First-principles data

Formula  Symmetry  Case  Functional  Lattice parameter a [Å]  b-axis lattice constant [Å]  Unit-cell parameter c [Å]  Average of the 6 shortest interatomic distances from the doping site [Å]  Relative change in mean atomic volume [%]
Ba2Bi2O7  Imma  Sb substituting for Bi (site 1 of 2), 1 in 8  DFT (r2SCAN)  7.974  10.98  8.154  2.017  -1.243